Simulation summary

Compound; Case; Functional; Remark; Highest occupied level of the slab's upper half (relative to vacuum) [eV]; Lowest unoccupied level of the slab's upper half (relative to vacuum) [eV]
GaN(10-10) terminated by one NH2 per top Ga and one H per top N, loaded with 6.1 HF/nm²; 0.99 nm² slab cell; r2SCAN+rVV10; -; -5.68; -2.74
initially bare MgO(100), after replacing 8.5 O per nm² by S; 1.41 nm² cell; HSE06//r2SCAN+rVV10; a rebuilt layer, which a real surface needn't reach; -6.81; -2.81